Simulation summary

compound  space group  system  theory  result
α-quartz SiO2  #154  oxygen self-interstitial complexed with a germanium substitutional on silicon (O_i–Ge_Si), charge -1, C1 symmetry, atom: the defect's O, with 1 Si, 1 Ge and 1 O as neighbours  PBEsol at r²SCAN's lattice  highest single-atom vibrational wavenumber with all other atoms frozen 575 1/cm
wurtzite GaN  P63mc  Fe on Ga's site next to interstitial H, charge 0, Cs symmetry, atom: the defect's H, with 1 N and 1 Fe as neighbours  r²SCAN  highest single-atom vibrational wavenumber with all other atoms frozen 3070 1/cm; second-highest vibrational wavenumber from the single-atom partial Hessian (all other atoms frozen) 851 1/cm; single-atom vibrational frequency in the softest direction with all other atoms frozen 830 1/cm
4H-SiC  -  hydrogen at an interstitial site complexed with a phosphorus substitutional on silicon (H_i–P_Si), 4H polytype, charge 0, Cs symmetry, atom: the defect's H, with 1 P and 2 Si as neighbours  r²SCAN  highest single-atom vibrational wavenumber with all other atoms frozen 1561 1/cm; second-highest vibrational wavenumber from the single-atom partial Hessian (all other atoms frozen) 1464 1/cm; single-atom vibrational frequency in the softest direction with all other atoms frozen 1358 1/cm
diamond cubic Si  Fd-3m  Sb on Si's site next to interstitial C, charge -1, Cs symmetry, atom: the defect's C, with 3 Si as neighbours  r²SCAN  highest single-atom vibrational wavenumber with all other atoms frozen 934 1/cm; second-highest vibrational wavenumber from the single-atom partial Hessian (all other atoms frozen) 753 1/cm; single-atom vibrational frequency in the softest direction with all other atoms frozen 225 1/cm
β-Si3N4  -  hydrogen at an interstitial site complexed with a titanium substitutional on silicon (H_i–Ti_Si), charge +1, C1 symmetry, atom: the defect's H, with 1 N and 1 Ti as neighbours  r²SCAN  highest single-atom vibrational wavenumber with all other atoms frozen 2430 1/cm; second-highest vibrational wavenumber from the single-atom partial Hessian (all other atoms frozen) 1352 1/cm; single-atom vibrational frequency in the softest direction with all other atoms frozen 1186 1/cm
α-Al2O3  R-3c  N on O's site, charge +2, C1 symmetry, atom: the defect's N, with 1 O and 3 Al as neighbours  PBEsol at r²SCAN's lattice  highest single-atom vibrational wavenumber with all other atoms frozen 696 1/cm
Si2N2O  #36  hydrogen at an interstitial site complexed with an oxygen-on-nitrogen antisite (H_i–O_N), charge 0, C1 symmetry, atom: the defect's H, with 1 Si as neighbours  r²SCAN  highest single-atom vibrational wavenumber with all other atoms frozen 2328 1/cm; second-highest vibrational wavenumber from the single-atom partial Hessian (all other atoms frozen) 1044 1/cm; single-atom vibrational frequency in the softest direction with all other atoms frozen 815 1/cm
beta-Ga2O3  #12  fluorine substitutional on oxygen (F_O), charge +1, at a 3-fold site of O, Cs symmetry, atom: the defect's F, with 3 Ga as neighbours  HSE06 at r²SCAN's lattice  highest single-atom vibrational wavenumber with all other atoms frozen 402 1/cm